r²SCAN run on CdV₂O₆H₂ in Pnma, No. 62 finished: largest atomic moment = 0.76 μB, magnetisation = 0.21 T, lead of parallel spins over the best other order = 2 meV per magnetic atom
r²SCAN run on Ti₂MnLaO₆ in Pmn2₁, No. 31 finished: largest atomic moment = 4.23 μB, magnetisation = 0.10 T, size of the spin polarisation at Fermi level = 98 %, lead of parallel spins over the best other order = -8 meV per magnetic atom
r²SCAN run on dimanganese boride in P-3m1, No. 164 finished: largest atomic moment = 2.77 μB, magnetisation = 0.00 T, size of the spin polarisation at Fermi level = 0.00 %, lead of parallel spins over the best other order = -136 meV per magnetic atom
r²SCAN run on ZrMnSi in Pnma finished: largest atomic moment = 3.23 μB, magnetisation = 0.00 T, size of the spin polarisation at Fermi level = 0.00 %, lead of parallel spins over the best other order = -71 meV per magnetic atom
r²SCAN run on Ni₃Sb in Cmcm, No. 63 (remark: the magnetic order is undecided) finished: largest atomic moment = 0.44 μB, magnetisation = 0.17 T, size of the spin polarisation at Fermi level = 26 %, lead of parallel spins over the best other order = 2 meV per magnetic atom
r2SCAN+rVV10 run on TcTiZr₃HfSe₁₂ in P1, No. 1 finished: largest atomic moment = 2.03 μB, magnetisation = 0.00 T, lead of parallel spins over the best other order = -27 meV per magnetic atom
r²SCAN run on Ir₂Ti₃O₁₀ in Cmmm, No. 65 (remark: the magnetic order is undecided) finished: largest atomic moment = 0.37 μB, magnetisation = 0.01 T, size of the spin polarisation at Fermi level = 2 %, lead of parallel spins over the best other order = -1 meV per magnetic atom
r2SCAN+rVV10 run on Hg₁₀GdLiSe₄S₈ in P1, No. 1 (remark: the magnetic order is undecided) finished: largest atomic moment = 6.97 μB, magnetisation = 0.13 T, lead of parallel spins over the best other order = 0.0 meV per magnetic atom
r2SCAN+rVV10 run on Ba2Y2Bi3 in R-3m (remark: the magnetic order is undecided) finished: largest atomic moment = 0.06 μB, magnetisation = 0.04 T, size of the spin polarisation at Fermi level = 18 %
r2SCANh run on AuZn₂₆O₂₇ in I4/mmm, No. 139 (remark: the magnetic order is undecided) finished: largest atomic moment = 0.50 μB, magnetisation = 0.02 T
r²SCAN run on Y12Ta2WTcO28 in P2 finished: largest atomic moment = 1.70 μB, magnetisation = 0.00 T, lead of parallel spins over the best other order = -3 meV per magnetic atom
HSE run on Hf₁₃Zn₁₄CuO₄₂ in P1, No. 1 (remark: the magnetic order is undecided) finished: largest atomic moment = 0.56 μB, magnetisation = 0.01 T
r²SCAN run on RuCo₃Ta₂ in P6₃/mmc, No. 194 finished: largest atomic moment = 1.51 μB, magnetisation = 0.00 T, size of the spin polarisation at Fermi level = 0.00 %, lead of parallel spins over the best other order = -31 meV per magnetic atom
r²SCAN run on WNb₂Ti₄Sb in I4/mmm, No. 139 finished: largest atomic moment = 0.66 μB, magnetisation = 0.00 T, size of the spin polarisation at Fermi level = 0.00 %, lead of parallel spins over the best other order = -14 meV per magnetic atom
r2SCAN+U run on CoBiBa₂O₆ in I4/mmm, No. 139 finished: largest atomic moment = 2.86 μB, magnetisation = 0.00 T, lead of parallel spins over the best other order = -120 meV per magnetic atom
r²SCAN run on W₄TiC₅ in Amm2, No. 38 (remark: the magnetic order is undecided) finished: largest atomic moment = 0.20 μB, magnetisation = 0.09 T, size of the spin polarisation at Fermi level = 8 %